DFT (PBE) gives YTaO3(TeO3) [P21] a net moment of 0.00 μB per atom.

r2SCAN meta-GGA gives Eu₂Pt₂Cd [Immm] a net moment of 2.85 μB per atom.

r2SCAN+rVV10 gives Th₂AsI₂ [R3̄m] a net moment of 0.00 μB per atom.

r2SCAN+rVV10 predicts that BeAuF4 [I4/mcm] has a net moment of 0.00 μB per atom.

r2SCAN meta-GGA predicts that TlInO₂Cl₂ [Pmm2] has a net moment of 0.00 μB per atom.

r2SCAN+rVV10 gives CsTaSe3 [Pnma] a net moment of 0.00 μB per atom.

r2SCAN+rVV10 gives KIrS₂ [R3̄m] a net moment of 0.00 μB per atom.

DFT (PBE) predicts that Cd₂MnTiO₆ [R3] has a net moment of 0.00 μB per atom.

r2SCAN meta-GGA predicts that NaBH₄S₄ [Pc] has a net moment of 0.00 μB per atom.

DFT (PBE) gives LaB₁₂ [Fm3̄m] a net moment of 0.00 μB per atom.

r2SCAN+rVV10 gives Hg₂P₂Se₆ [C2/c] a net moment of 0.00 μB per atom.

r2SCAN meta-GGA predicts that Mn₂CrSbO₆ [R3] has a net moment of 0.00 μB per atom.

r2SCAN+U gives BeV₂O₂F₂ [I4₁md] a net moment of 0.00 μB per atom.

DFT (PBE) gives ReO₂ [Fm3̄m] a net moment of 0.33 μB per atom.

r2SCAN meta-GGA predicts that Cs₂AgF₆ [Cmcm] (remark: the magnetic order is undecided) has a net moment of 0.11 μB per atom.

DFT (PBE) gives Nd₃Tl₅ [Cmcm] (remark: 4f moments left out) a net moment of 0.00 μB per atom.

r2SCAN+rVV10 predicts that Cs₂AgTaS₄ [F222] has a net moment of 0.00 μB per atom.

r2SCAN+U+rVV10 predicts that RbMn(OH)₄ [P1̄] has a net moment of 0.00 μB per atom.

r2SCANh gives LiYS₂ [I4₁/amd] a net moment of 0.00 μB per atom.

r2SCAN meta-GGA gives LiSc₂AlSn₂ [Immm] a net moment of 0.00 μB per atom.

r2SCAN+rVV10 gives MnZn₂As₂ [I4̄2m] a net moment of 0.00 μB per atom.

r2SCAN meta-GGA gives K₃Fe₄(PO₄)₄ [P1] (remark: the magnetic order is undecided) a net moment of 0.30 μB per atom.

r2SCAN meta-GGA gives LiPd [Cmmm] a net moment of 0.00 μB per atom.

r2SCAN meta-GGA gives Rh₂FeAl [Fm3̄m] a net moment of 1.13 μB per atom.